DFT results

Compound & Symmetry & Functional & Atomic volume [Å^3/atom] \\
\hline
Cs2NiFeO4 & I-4 & r2SCAN+rVV10 & 18 \\
YCu$_{2}$Ga$_{2}$ & I4/mmm & r2SCAN & 17 \\
SiHF3 & C2/m & r2SCAN+D4 & 14 \\
Cs2ZnF4 & Cmcm & r2SCAN & 24 \\